Simulation summary

Al6P5As in P3m1; DFT-PBEsol; static dielectric constant 10.7
Sc2InN3 in Immm; DFT-PBEsol; static dielectric constant 43.7
trigonal Al3PAs2 in P3m1, under an applied pressure of 2 GPa; DFT-PBEsol; static dielectric constant 11.0
tetragonal Ba2ZrPbO6 in P4/mmm; DFT-PBEsol (remark: doubtful); static dielectric constant 66.9